DFT results

[r2SCAN+rVV10] Mo3WO12 (Cm), +3% biaxial strain in the (001) plane, other dimensions held (remark: doubtful): electron effective mass m* = 1.31 m_0
[r²SCAN] ordered Rb0.5Na0.5AgTe (P-3m1): electron effective mass m* = 0.11 m_0
[r²SCAN] AlSiO3 (P-31m), under uniaxial strain of +2% in the [1-100] direction (remark: doubtful): electron effective mass m* = 1.22 m_0
[MS-B86bl] Sn4PbCdSe6 (C2/m) (remark: doubtful: the gap is so narrow that the bands may be inverted): electron effective mass m* = 0.20 m_0
[SG4] Lu2Ge2O5 (P-3m1): electron effective mass m* = 0.34 m_0
[MS-B86bl] CaCdPH (R-3m): electron effective mass m* = 0.48 m_0
[HSE] LaSb2O4Cl (P4/mmm): electron effective mass m* = 0.30 m_0
[HSE] Ca2Hf2S3O3 (Fmm2): electron effective mass m* = 0.45 m_0
[DFT-LDA] SrBr2 (R-3m): electron effective mass m* = 0.33 m_0
[r2SCAN+rVV10+SOC] PbGeBr4 (C2/m): electron effective mass m* = 0.40 m_0
[HSE] Na2Ge2Se5 (P21/c): electron effective mass m* = 0.32 m_0
[HSE] SrCF (C2/m), under biaxial strain of -4.5% in the (001) plane, other dimensions fixed: electron effective mass m* = 0.78 m_0
[GGA-PBEsol] Ba3SrW2O6F8 (P1) (remark: doubtful): electron effective mass m* = 2.03 m_0
[SG4] ZnTe (P6422), ε_biax = -3% in the (10-10) plane: electron effective mass m* = 0.06 m_0; vs experiment: unstrained ZnTe (cubic, F-43m): electron mass 0.122 m_e
[r2SCAN+rVV10] PbNb6O16 (Amm2): electron effective mass m* = 0.60 m_0
[r²SCAN] Mg2SnO4 (C2/m), under uniaxial strain of +0.75% in the [100] direction: electron effective mass m* = 0.32 m_0